Task: estimate the PBEsol result for NaAlSiS$_{4}$ (I-4).
Answer: average volume per atom 23 Å3/atom

Task: estimate the r²SCAN result for Hf$_{5}$Al$_{2}$N$_{3}$ (R-3m).
Answer: formation energy per atom -1.3 eV/atom